DFT results

r²SCAN gives wurtzite ZnO with Be on 8.33% of the cation sites ((0001) film at +2% biaxial strain, one quasi-random Zn44Be4O48 cell) (remark: the same calculation in r2SCAN+rVV10 missed its lab check) a high-frequency dielectric constant perpendicular to the c axis of 4.18 and an εzz^∞ (z ∥ c) of 4.19.
GGA-PBEsol gives wurtzite GaN with Sr on 4.17% of the cation sites and Zr on 4.17% of the cation sites (stress-free, one quasi-random Ga44Sr2Zr2N48 cell) (remark: the same calculation in r2SCAN+rVV10 missed its lab check) a high-frequency dielectric constant perpendicular to the c axis of 6.12 and an εzz^∞ (z ∥ c) of 6.33.
HSE06 predicts that wurtzite Al0.83Sc0.17N with La on 16.7% of the cation sites (stress-free, one quasi-random Al32Sc8La8N48 cell) (remark: the same calculation in r2SCAN+rVV10 missed its lab check) has a high-frequency dielectric constant perpendicular to the c axis of 5.21 and an εzz^∞ (z ∥ c) of 5.28.
GGA-PBEsol gives AlN (wurtzite), Lu content 16.7% of cation sites (stress-free, one quasi-random Al40Lu8N48 cell) (remark: the same calculation in r2SCAN+rVV10 missed its lab check) a high-frequency dielectric constant perpendicular to the c axis of 5.04 and an εzz^∞ (z ∥ c) of 5.26.